Calculated properties

intermetallic Pd4Au5 [I4/mmm], (100)-oriented surface, film thickness 12.8 Å by HSE06 => work function φ 4.97 eV
intermetallic Ba5RhAu2 [Pbam], (010)-oriented surface, film thickness 13.4 Å by r2SCAN (remark: doubtful: the cells may differ in a second way, such as a distortion that only some of them made, so their differences needn't come from the stated change) => work function φ 2.34 eV
intermetallic CoNi2Al2, (001)-oriented film, thickness: approx. 7 Å, indexing: ordered cell, substitution: Ag for outermost Ni by BLYP => work function φ 4.07 eV
Hf2Te (hafnium telluride) [C2/m], (100)-oriented surface, film thickness 7.5 Å by r2SCAN => work function φ 3.98 eV
intermetallic Ti4Nb3Pt2 [P-3m1], (0001)-oriented surface, film thickness 8.4 Å by AM05 => work function φ 2.94 eV
intermetallic SrLa4 [I4/mmm], (110)-oriented surface, film thickness 7.8 Å by r²SCAN+D3(BJ)+SOC => work function φ 2.71 eV
intermetallic Au2Ag8Zn [C2/m], (001)-oriented surface, film thickness 12.3 Å by GAM => work function φ 4.10 eV
intermetallic IrCo [P-3m1], (10-11)-oriented surface, film thickness 6.6 Å by HSE06 => work function φ 4.51 eV
BaRu2Ge2 (barium ruthenium germanide) [Fddd], (010)-oriented surface, film thickness 7.9 Å by r2SCAN => work function φ 3.80 eV
Co2PtSi2 (cobalt platinum silicide) [P4/mbm], (100)-oriented surface, film thickness 9.9 Å by r2SCAN => work function φ 4.86 eV
intermetallic MgZr [P4/nmm], (100)-oriented surface, film thickness 9.2 Å by r²SCAN+SOC => work function φ 3.39 eV
CaNi4Si2 (calcium nickel silicide) [P4_2/mnm], (001)-oriented surface, film thickness 7.2 Å by SCAN+rVV10 => work function φ 3.96 eV
SrPdAgSi2 (strontium palladium silver silicide) [I-4m2], (100)-oriented surface, film thickness 4.3 Å by r2SCAN => work function φ 3.30 eV
CoTeI, 2D form by HSE03 => work function φ 5.15 eV
MoCo2Al [P4/mmm], (110) surface, 5.7 Å film by HISS => work function φ 4.49 eV
intermetallic TaPt [P4/mmm], (101)-oriented surface, film thickness 13.8 Å by MGGAC => work function φ 4.92 eV
intermetallic VRh, (001)-oriented film, ~13 Å thick, indexed on the ordered crystal's axes by PBEsol => work function φ 4.87 eV
Mg5Rh6Sn [Cmmm], (010) surface, 6.6 Å film by r2SCAN => work function φ 4.33 eV
Sc5SeS5 [P-1], (010) surface, 5.5 Å film by WC => work function φ 3.61 eV
epsilon-dititanium nitride [P4_2/mnm], (110)-oriented surface, film thickness 6.9 Å by PBEsol => work function φ 3.62 eV
Hf2PdCu2 [P4/mbm], (100) surface, 13.6 Å film by LDA => work function φ 4.02 eV
Y6Al2C (yttrium aluminum carbide), (111)-oriented film, thickness: approx. 11 Å, indexing: ordered cell, substitution: Sn for outermost Al by HSE06 => work function φ 3.47 eV
C54 titanium disilicide, (110)-oriented surface, film thickness 6.2 Å by LDA => work function φ 4.99 eV [observed: TiSi2 (Fddd): work function = 4.1 eV]
NbMo3 [Fm-3m], (110) surface, 4.5 Å film by HSE06 => work function φ 4.32 eV
Hf2TiSe2Te4 [C2/m], 2D form, 2 layers thick by r²SCAN+D3(BJ) => work function φ 5.02 eV
ordered Ba0.8Sr0.2Zn [P4/mmm], (110)-oriented surface, film thickness 8.4 Å by HSE06 => work function φ 2.52 eV
intermetallic YSc4 [I4/m], (110)-oriented surface, film thickness 5.2 Å by TM => work function φ 3.01 eV
intermetallic Ca2IrZn6 [P-3m1], (0001)-oriented surface, film thickness 17.9 Å by r2SCAN => work function φ 4.09 eV
IrGaGe2 (iridium gallium germanide) [Cmcm], (110)-oriented surface, film thickness 7.1 Å by PBEsol => work function φ 4.47 eV
LaAuAgGe2 (lanthanum gold silver germanide) [I-4m2], (100)-oriented surface, film thickness 4.4 Å by MS-B86bl => work function φ 3.74 eV
Nb2Ru, (001) film, about 10 Å thick, with Ta for the outermost Nb by MS0 => work function φ 4.17 eV
intermetallic Mg4La3 [I4/mmm], (001)-oriented surface, film thickness 16.5 Å by r2SCAN => work function φ 2.95 eV